amorphous SiO2 with 4.1 OH per nm², (cyclopentadienyl)tris(dimethylamido)hafnium adsorbed on a full inhibitor layer of 2,2,6,6-tetramethyl-3,5-heptanedione (enol) (bound by Hthd + OH* → C11H19O2* + H2O; 1.4 per nm²), less one molecule per cell,, 1.45 nm² cell by HSE06-D3(BJ)//r2SCAN+rVV10 (remark: not checked against measurements; one patch of a glass that a learned potential made; the slab has a lower form) -> energy of molecular adsorption, with negative values meaning bound -1.12 eV
clean Ru(0001) surface, trimethylaluminium adsorbed on a full inhibitor layer of butanethiol (bound by BuSH → C4H9S* + ½ H2; 5.7 per nm²), less one molecule per cell,, surface cell area 1.57 nm² by r2SCAN+rVV10 (remark: not checked against measurements) -> energy of molecular adsorption, with negative values meaning bound -0.42 eV
amorphous Al2O3 with 7.2 OH/nm², bis(cyclopentadienyl)dihydridomolybdenum adsorbed on a full inhibitor layer of (dimethylamino)trimethylsilane (bound by SiMe3(NMe2) + H* → SiC3H9* + C2H7N; 2.7 per nm²), surface cell area 1.11 nm² by HSE06-D3(BJ)//r2SCAN+rVV10 (remark: not checked against measurements; one patch of a glass that a learned potential made; the slab has a lower form) -> energy of molecular adsorption, with negative values meaning bound -0.74 eV
clean W(110) surface, tetraisopropoxohafnium adsorbed on a full inhibitor layer of (dimethylamino)trimethylsilane (bound by SiMe3(NMe2) → SiC5H14N* + ½ H2; 2.0 per nm²), surface cell area 1.48 nm² by r2SCAN+rVV10 (remark: not checked against measurements) -> energy of molecular adsorption, with negative values meaning bound -0.84 eV
clean Mo(110) surface, diethylzinc adsorbed on a full inhibitor layer of (dimethylamino)trimethylsilane (bound by SiMe3(NMe2) → SiC5H14N* + ½ H2; 2.0 per nm²), surface cell area 1.54 nm² by optB88-vdW//r2SCAN+rVV10 (remark: not checked against measurements; the adsorbed precursor has a lower state, perhaps behind a barrier; the inhibitors move aside, over an unknown barrier) -> energy of molecular adsorption, with negative values meaning bound -1.01 eV
amorphous HfO2 with 6.7 OH/nm², HfCl4 adsorbed on a full inhibitor layer of ethanol (bound by EtOH + OH* → C2H5O* + H2O; 5.9 per nm²), surface cell area 1.19 nm² by optB88-vdW//r2SCAN+rVV10 (remark: not checked against measurements; one patch of a glass that a learned potential made) -> energy of molecular adsorption, with negative values meaning bound -0.73 eV
β-Si3N4(0001) surface terminated with 6.0 OH nm⁻² and 6.0 NH nm⁻², tetrakis(dimethylamido)hafnium adsorbed, surface cell area 1.50 nm² by rev-vdW-DF2//r2SCAN+rVV10 (remark: not checked against measurements; the slab has a lower form) -> energy of molecular adsorption, with negative values meaning bound -0.86 eV
TiN(111) with θ(O) = 1 at the next N sites and θ(H) = 1/3 on top of the O, MoOF4 adsorbed, surface cell area 0.93 nm² by RPBE//r2SCAN+rVV10 (remark: not checked against measurements; crowded by its periodic images; the adsorbed molecule is an ion) -> energy of molecular adsorption, with negative values meaning bound -0.49 eV
amorphous TiO2 with 4.1 OH per nm², tetrakis(dimethylamido)hafnium adsorbed on a full inhibitor layer of acetylacetone (enol) (bound by Hacac + OH* → C5H7O2* + H2O; 2.0 per nm²), less one molecule per cell,, 1.46 nm² cell by optB88-vdW//r2SCAN+rVV10 (remark: not checked against measurements; one patch of a glass that a learned potential made) -> energy of molecular adsorption, with negative values meaning bound -1.91 eV
clean Cu(111) surface, Hf(NO3)4 adsorbed, surface cell area 0.88 nm² by optB88-vdW//r2SCAN+rVV10 (remark: not checked against measurements; the adsorbed molecule has a nearly broken bond) -> energy of molecular adsorption, with negative values meaning bound -1.02 eV